Relaxed structures from a DFT study of an O vacancy near the interface of SiO2 on the polar faces of Al0.25Ga0.75N

They can include metastable forms and reference structures, such as a clean host or a free molecule. Learned potentials proposed many of the starting structures, and made any amorphous part.

A reaction's end (Al20Ga59H8N75O72Si33), relaxed in HSE06:
267
Lattice="11.4786 0 0 -0.4415 11.4701 0 0.8757 -0.6175 24.9292" pbc="T T T"
N 2.312 8.869 0.447
N 8.494 7.216 0.535
N 4.636 11.093 0.609
N 9.411 4.189 0.692
N 6.245 4.922 0.742
N 3.303 5.746 0.73
N 0.167 6.475 0.716
N 5.43 7.966 0.708
N 1.898 0.442 0.871
N 10.388 1.164 0.941
N 7.236 1.939 0.873
N 4.147 2.724 0.949
N 1.047 3.425 0.854
N 10.775 9.598 0.852
N 7.801 10.354 0.87
Ga 10.309 7.748 1.244
Ga 4.101 9.331 1.226
Ga 3.759 0.881 1.321
Ga 11.165 4.729 1.342
Ga 8.034 5.432 1.259
Ga 1.93 7.067 1.266
Ga 7.223 8.549 1.333
Al 1.073 10.095 1.288
Ga 6.808 0.121 1.357
Ga 9.027 2.427 1.408
Ga 2.801 4.004 1.427
Al 5.03 6.203 1.38
Al 9.508 10.888 1.446
Al 0.611 1.688 1.459
Ga 5.919 3.206 1.5
N 8.055 5.492 3.244
N 10.299 7.768 3.219
N 4.128 9.274 3.23
N 1.127 10.029 3.206
N 6.795 0.138 3.307
N 3.748 0.903 3.296
N 0.654 1.694 3.323
N 8.997 2.454 3.35
N 11.193 4.738 3.286
N 5.027 6.265 3.281
N 1.994 7.065 3.254
N 7.177 8.53 3.275
N 9.473 10.839 3.318
N 5.928 3.253 3.41
N 2.829 4.047 3.359
Ga 1.972 0.375 3.877
Ga 10.35 1.175 3.919
Ga 4.141 2.711 3.945
Ga 1.054 3.49 3.948
Ga 9.418 4.26 3.925
Al 6.34 5.024 3.917
Al 3.281 5.8 3.904
Ga 0.191 6.529 3.873
Ga 8.54 7.265 3.889
Al 5.441 8.034 3.874
Al 2.408 8.807 3.888
Ga 10.811 9.545 3.867
Ga 7.684 10.324 3.907
Ga 4.596 11.066 3.92
Ga 7.233 1.926 3.961
N 1.965 0.399 5.827
N 6.352 5.031 5.809
N 3.256 5.821 5.803
N 0.226 6.513 5.841
N 8.563 7.298 5.836
N 5.441 8.082 5.789
N 2.438 8.804 5.819
N 10.813 9.567 5.818
N 10.352 1.177 5.852
N 7.223 1.904 5.894
N 4.138 2.722 5.884
N 1.026 3.513 5.88
N 9.478 4.279 5.87
N 7.656 10.369 5.858
N 4.628 11.066 5.892
Ga 9.016 2.464 6.443
Al 1.959 7.048 6.426
Ga 9.464 10.846 6.42
Al 6.805 0.152 6.459
Ga 3.729 0.915 6.455
Ga 0.646 1.694 6.457
Ga 5.927 3.248 6.478
Ga 2.808 4.038 6.468
Al 11.219 4.772 6.462
Ga 8.107 5.52 6.505
Ga 5.028 6.292 6.496
Ga 10.345 7.788 6.455
Ga 7.22 8.563 6.463
Al 4.173 9.312 6.46
Ga 1.093 10.091 6.461
N 11.228 4.767 8.347
N 1.971 7.052 8.321
N 6.813 0.185 8.352
N 3.712 0.977 8.408
N 0.687 1.665 8.399
N 9.021 2.461 8.36
N 5.904 3.291 8.43
N 2.845 4.026 8.404
N 10.328 7.815 8.396
N 7.204 8.542 8.417
N 4.225 9.297 8.404
N 1.109 10.164 8.448
N 9.471 10.846 8.351
N 8.062 5.502 8.453
N 5.08 6.29 8.481
Ga 10.35 1.177 8.947
Al 4.148 2.775 8.928
Al 2.001 0.472 9.004
Ga 7.256 1.988 9.001
Ga 1.068 3.484 9.03
Ga 9.461 4.245 9.005
Ga 0.201 6.552 9.016
Ga 2.412 8.806 8.955
Ga 10.776 9.59 9.017
Ga 7.699 10.347 8.964
Ga 4.612 11.155 8.957
Al 6.349 5.013 9.126
Ga 3.275 5.802 9.114
Ga 8.568 7.285 9.081
Al 5.518 8.025 9.067
N 10.347 1.194 10.846
N 4.121 2.818 10.763
N 9.476 4.185 10.91
N 0.24 6.6 10.924
N 2.448 8.847 10.948
N 7.737 10.358 10.877
N 2.04 0.499 10.96
N 7.304 1.993 10.954
N 1.028 3.41 10.97
N 8.581 7.278 11.012
N 5.479 8.082 11.034
N 10.815 9.633 11.003
N 4.604 11.13 10.961
N 6.341 4.988 11.088
N 3.207 5.868 11.08
Al 4.186 9.363 11.239
Ga 1.12 10.164 11.294
Ga 6.866 0.194 11.489
Ga 3.856 1.096 11.495
Al 0.59 1.648 11.524
Al 9.075 2.453 11.528
Ga 11.234 4.779 11.521
Ga 9.467 10.912 11.506
Ga 5.858 3.145 11.551
Ga 2.78 4.007 11.644
Ga 7.312 8.594 11.635
Ga 8.187 5.459 11.656
Al 1.887 7.116 11.68
Ga 10.365 7.786 11.749
Ga 4.999 6.256 11.817
O 5.071 1.973 12.992
O 11.783 1.022 13.126
O 9.371 2.186 13.213
H 2.834 3.819 13.16
O 6.985 -0.018 13.255
O 11.308 5.13 13.285
O 1.709 7.624 13.332
H 10.347 7.961 13.269
O 8.627 5.22 13.387
O 7.561 8.979 13.403
O 9.155 11.091 13.611
O 5.039 6.133 13.651
H 2.74 9.805 13.819
Si 10.366 1.131 13.895
Si 7.578 10.472 13.977
Si 10.01 5.206 14.213
Si 2.337 8.522 14.503
Si 5.164 2.192 14.626
O 6.359 3.287 14.859
H 4.751 9.947 14.898
O 3.692 2.675 15.079
Si 4.294 6.321 15.074
O 3.642 7.803 15.098
O 3.08 5.228 15.224
O 9.978 6.509 15.213
O 10.129 3.977 15.261
O 10.688 1.445 15.438
O 5.496 0.89 15.497
O 7.092 10.582 15.517
O 1.153 3.291 15.659
Si 2.705 3.75 15.776
O 1.439 8.975 15.761
Si 5.485 10.829 15.795
Si 11.086 2.935 16.002
O 7.747 5.361 15.992
Si 7.129 3.854 16.177
O 5.211 6.305 16.436
Si 8.864 6.508 16.367
O 8.395 8.058 16.629
O 8.178 2.785 16.784
O 10.654 9.462 16.78
Si 0.71 9.118 17.191
O 3.024 3.738 17.335
O 5.996 4.009 17.328
O 5.052 10.474 17.311
Si 9.212 9.189 17.464
O 10.667 2.934 17.578
Si 5.65 5.52 17.802
O 9.469 6.045 17.8
O 8.389 10.548 17.763
Si 9.129 2.786 18.111
O 0.845 7.745 18.063
O 1.336 10.33 18.103
O 6.955 6.055 18.644
Si 3.108 4.471 18.745
O 4.404 5.444 18.821
O 8.962 1.419 18.934
Si 4.917 10.926 18.86
O 4.395 0.757 18.99
O 1.801 5.39 18.971
Si 8.489 5.595 19.01
O 9.603 8.685 18.955
Si 8.394 -0.076 19.087
O 8.66 3.984 19.107
O 6.817 -0.054 19.309
Si 1.355 6.891 19.35
Si 1.153 10.896 19.631
O 4.4 9.646 19.735
O 3.252 3.243 19.759
O 2.033 0.963 19.883
Si 3.501 1.675 19.997
O 2.649 7.632 19.972
O 11.088 10.692 20.021
Si 9.852 9.681 20.214
O 8.983 6.285 20.381
O 11.64 6.7 20.443
O 8.58 10.649 20.39
Si 3.234 8.977 20.65
O 2.022 10.042 20.686
Si 10.222 6.995 21.141
O 4.295 1.744 21.401
O 10.087 8.595 21.363
O 5.776 -0.29 22.116
O 3.617 8.61 22.192
Si 5.233 1.144 22.549
O 10.12 6.43 22.682
O 5.35 4.215 23.237
O 6.147 8.658 23.185
O 6.426 1.962 23.287
O 11.504 4.272 23.301
O 1.543 7.348 23.284
O 10.211 1.929 23.404
O 8.78 4.092 23.392
O 2.764 4.747 23.356
O 7.412 6.279 23.435
O 1.561 0.896 23.517
Si 2.71 8.399 23.538
O 8.215 -0.536 23.612
O 4.695 6.636 23.563
O 8.733 8.359 23.596
Ga 6.034 10.394 23.556
O 10.348 10.367 23.638
O 4.137 0.711 23.737
Ga 7.017 3.72 23.706
Ga 1.19 5.596 23.686
Si 8.955 6.778 23.739
O 2.067 9.902 23.651
Si 10.217 3.476 23.804
Ga 11.298 0.61 23.888
Si 4.214 5.107 23.859
Si 6.162 7.261 23.863
Si 2.742 -0.023 24.042
Si 8.878 9.883 24.03
H 8.088 1.284 24.778
H 1.948 2.792 24.759
H 11.595 9.074 24.762
H 5.099 2.133 24.863
